PBEsol+DMFT gives NaNiO2 (Pmmn) a largest paramagnetic-state d-shell local moment at long times of 0.986 μB and a largest instantaneous d-shell magnetic moment of 1.325 μB. PBEsol+DMFT gives Fe₇Zr₆ (R3̄m) a largest paramagnetic-state d-shell local moment at long times of 0.833 μB, a largest instantaneous d-shell magnetic moment of 1.986 μB and a m*/m_band of 1.933. PBEsol+DMFT predicts that Ni(Ag) in Cu₂AgPS₄ (Pmn2₁) (1 out of 4) has a largest paramagnetic-state d-shell local moment at long times of 0.917 μB and a largest instantaneous d-shell magnetic moment of 1.045 μB. PBEsol+DMFT predicts that S(O) (3-fold site) in Ni₄MgO₈ (R3̄m) (1 out of 16) (remark: not the ground state) has a largest paramagnetic-state d-shell local moment at long times of 1.835 μB and a largest instantaneous d-shell magnetic moment of 1.882 μB. PBEsol+DMFT gives Ti₂ScN₂ (Immm) a largest paramagnetic-state d-shell local moment at long times of 0.116 μB, a largest instantaneous d-shell magnetic moment of 1.488 μB and a m*/m_band of 1.146. PBEsol+DMFT gives RuSr₃O₅ (Immm) a largest paramagnetic-state d-shell local moment at long times of 1.211 μB, a largest instantaneous d-shell magnetic moment of 1.824 μB and a m*/m_band of 2.932. PBEsol+DMFT predicts that MnCu₃LiS₄ (P4̄3m) has a largest paramagnetic-state d-shell local moment at long times of 3.144 μB and a largest instantaneous d-shell magnetic moment of 3.425 μB. PBEsol+DMFT gives In(Zn) in Zn₄TiZr (F4̄3m) (1 out of 16) a largest paramagnetic-state d-shell local moment at long times of 1.136 μB and a largest instantaneous d-shell magnetic moment of 1.972 μB. PBEsol+DMFT gives Os(Fe) (site 2 of 3) in NiFe₅Hf₆ (C2/m) (1 out of 10) a largest paramagnetic-state d-shell local moment at long times of 0.306 μB and a largest instantaneous d-shell magnetic moment of 1.683 μB. PBEsol+DMFT predicts that mu-Fe₇Ta₆ has a largest paramagnetic-state d-shell local moment at long times of 0.839 μB, a largest instantaneous d-shell magnetic moment of 1.976 μB and a m*/m_band of 1.849. PBEsol+DMFT gives v(Ga) (q = 0) in AlGaFe₂ (Fm3̄m) (periodic cell with 32 atoms) a largest paramagnetic-state d-shell local moment at long times of 1.378 μB and a largest instantaneous d-shell magnetic moment of 2.091 μB. PBEsol+DMFT gives Cl substituting for O (site 1 of 4) in Bi2Fe4O9 (Pbam) (1 in 18) (remark: not the ground state) a largest paramagnetic-state d-shell local moment at long times of 4.727 μB and a largest instantaneous d-shell magnetic moment of 4.752 μB. PBEsol+DMFT predicts that P(Mn) (q = 0) in MnBaP₂O₇ (P1̄) (periodic cell with 44 atoms) has a largest paramagnetic-state d-shell local moment at long times of 4.875 μB and a largest instantaneous d-shell magnetic moment of 4.888 μB. PBEsol+DMFT gives Mo substituting for Cr in V2CrS6 (P-1) (1 in 4) a largest paramagnetic-state d-shell local moment at long times of 2.452 μB and a largest instantaneous d-shell magnetic moment of 2.873 μB. PBEsol+DMFT gives Ta2WMn (Fm-3m) a largest paramagnetic-state d-shell local moment at long times of 0.274 μB, a largest instantaneous d-shell magnetic moment of 1.977 μB and a m*/m_band of 1.211. PBEsol+DMFT gives N(C) (site 2 of 3) in V₃Ta₂TiC₃ (P3m1) (16.7% N-doped) a largest paramagnetic-state d-shell local moment at long times of 0.218 μB and a largest instantaneous d-shell magnetic moment of 1.863 μB.